- gas-phase dissociation PdH(acac) → PdH + acac, acac: acetylacetonato: r2SCAN-D4//ωB97X-D3(BJ) (remark: not checked against measurements) dissociation energy at 0 K 2.78 eV
- splitting of a free AsH2 molecule into neutral AsH and H fragments: CCSD(T)//ωB97X-D3(BJ) (remark: not checked against measurements) dissociation energy at 0 K 2.90 eV
- the gas-phase dissociation TaCl4(OSiH3) → TaCl3(OSiH3) + Cl: PBE0-D3(BJ)//ωB97X-D3(BJ) (remark: not checked against measurements) dissociation energy at 0 K 3.87 eV
- bond scission in a free CF3NO molecule to form CF3 and NO, parent molecule: trifluoronitrosomethane: B2GP-PLYP-D3(BJ)//ωB97X-D3(BJ) (remark: not checked against measurements) dissociation energy at 0 K 1.51 eV
- gas-phase dissociation SiBr(NMe2)3 → Si(NMe2)3 + Br: r2SCAN-D4//ωB97X-D3(BJ) (remark: not checked against measurements) dissociation energy at 0 K 4.25 eV
- the gas-phase dissociation SnH(OMe)2 → SnH(OMe) + OCH3: ωB97M-V//ωB97X-D3(BJ) (remark: not checked against measurements) dissociation energy at 0 K 1.71 eV
- splitting of a free WCl5(SH) molecule into neutral WCl4(SH) and Cl fragments: B2GP-PLYP-D3(BJ)//ωB97X-D3(BJ) (remark: not checked against measurements) dissociation energy at 0 K 2.02 eV
- the gas-phase dissociation Ga(SiCl3)Cl2 → Ga(SiCl3)Cl + Cl: ωB97M-V//ωB97X-D3(BJ) (remark: not checked against measurements) dissociation energy at 0 K 4.19 eV
- gas-phase dissociation SnCl3(NEtMe) → SnCl2(NEtMe) + Cl: r2SCAN-D4//ωB97X-D3(BJ) (remark: not checked against measurements) dissociation energy at 0 K 3.11 eV
- gas-phase dissociation InMe(OAc) → In(OAc) + CH3: PBE0-D3(BJ)//ωB97X-D3(BJ) (remark: not checked against measurements) dissociation energy at 0 K 0.75 eV
- gas-phase dissociation TiCl4(OMe2) → TiCl3(OMe2) + Cl: PBE0-D3(BJ)//ωB97X-D3(BJ) (remark: not checked against measurements) dissociation energy at 0 K 3.04 eV
- gas-phase dissociation SiMe3(OH) → SiMe3 + OH: ωB97M-V//ωB97X-D3(BJ) (remark: not checked against measurements) dissociation energy at 0 K 5.65 eV